First-principles data

revTPSS run on Pd5CdSb (space group P4/mmm) finished: calculated E_gap = 0.00 eV
PBEsol+DMFT run on HfTi2N (space group Cmmm, No. 65) finished: calculated E_gap = 0.00 eV
HSE12s run on NiAgIr6 (space group P4/mmm, No. 123) finished: calculated E_gap = 0.00 eV
LDA run on Ru4Cu (space group Immm) finished: calculated E_gap = 0.00 eV
HSE06 run on ZnAl4Sb4Te (space group R3m) finished: calculated E_gap = 1.81 eV
WC run on MgScTi4Ni6 (space group I4/mmm, No. 139), under uniaxial strain of -2.4% in the [110] direction finished: calculated E_gap = 0.00 eV
r2SCAN run on MoPtB2 (space group Pnma, No. 62) finished: calculated E_gap = 0.00 eV
HSE12 run on CaO2 (space group I4/mmm) finished: calculated E_gap = 5.62 eV
HSE06 run on Hf6Co4Cu5Au (space group Amm2, No. 38), under an applied pressure of 16 GPa finished: calculated E_gap = 0.00 eV
r²SCAN+D4 run on ordered Cd0.5Zn0.5S0.25Te0.75 (space group R3m, No. 160), fixed Mg2Zn2STe3 cell finished: calculated E_gap = 0.52 eV
HSE06 run on MgHfTiO5 (space group Cmc21), +2.4% biaxial strain in the (001) plane, other dimensions held finished: calculated E_gap = 4.78 eV
HSE06 run on BeMg7S6Se2 (space group P3m1, No. 156) finished: calculated E_gap = 3.72 eV
rev-vdW-DF2 run on GeSi10C5 (space group P3m1, No. 156), under an applied pressure of 16 GPa finished: calculated E_gap = 0.00 eV
vdW-DF-C09 run on BaTaO2 (space group C2/m, No. 12) finished: calculated E_gap = 0.00 eV
HSE06 run on Pd5NiGe4 (space group Pm, No. 6), under uniaxial strain of +0.75% in the [100] direction finished: calculated E_gap = 0.00 eV
PBEsol+SOC run on Ca3GdNP2 (space group Immm) (remark: doubtful: the gap is so narrow that the bands may be crossed or inverted) finished: calculated E_gap = 0.05 eV